Ti<sub>4</sub>SiC<sub>2</sub>Sb (P-6m2, hexagonal) by SevenNet-l3i5 (machine-learned potential) => bulk modulus 143 GPa
IrNiPb<sub>4</sub> (P4/mmm, tetragonal) by PBEsol => bulk modulus 84 GPa
TaIrSi (F-43m, cubic) by HSE06 => bulk modulus 237 GPa
Ca2LaAgF8 (I4/mmm) by PET-MAD-S 1.6 (machine-learned potential) => bulk modulus 78 GPa